DFT results

clean monoclinic HfO$_{2}$(001) slab, surface O atom (bonded to 4 Hf; 2.7 Å below the adsorbate-free surface's top heavy atom) beside intact adsorbed MoF6, surface coverage 0.95 nm⁻² / r2SCAN ΔSCF on r2SCAN+rVV10 geometries (remark: its lab check passed, but had no case like this; the surface is metastable, as it has a lower form; partly dissociated, with a bond stretched by over 18%; at best metastable, as a reacted form is lower; a bond of the surface opens) / O 1s binding energy (referenced to the vacuum level of the adsorbate-free surface, calibrated to one measured line): 536.09 eV / ΔBE(O 1s) vs. the substrate peak: 0.04 eV / initial-state contribution to the O 1s core-level shift relative to the substrate peak: 0.05 eV / O 1s XPS shift due to final-state effects, measured from the substrate's own peak: -0.01 eV
(101)-oriented α-cristobalite SiO$_{2}$ with a single-silanol surface concentration of 4.9 × 10¹⁴ cm⁻², surface O atom (bonded to H and Si, and to Al of the adsorbate; 0.1 Å below the adsorbate-free surface's top heavy atom) beside the adsorbed product of the step O-H* + O-AlCl2* → (O)2AlCl* + HCl (earlier: AlCl3 monomer binds at O-H and loses Cl as HCl), surface coverage 0.61 nm⁻² / HSE06 ΔSCF on r2SCAN+rVV10 geometries (remark: its lab check passed, but had no case like this; the product may have lower forms) / O 1s binding energy (referenced to the vacuum level of the adsorbate-free surface, calibrated to one measured line): 540.52 eV / ΔBE(O 1s) vs. the substrate peak: 2.57 eV